DFT-PBEsol predicts that calcite-type GaBO3 in R-3c (+2.4% biaxial strain in the (0001) plane) has an average in-plane normal stress (+ tensile, − compressive) of 11.15 GPa.
DFT (r2SCAN) gives Au2In6Sn in P-3m1 (+2.4% biaxial strain in the (0001) plane, other dimensions held) an average in-plane normal stress (+ tensile, − compressive) of 2.691 GPa.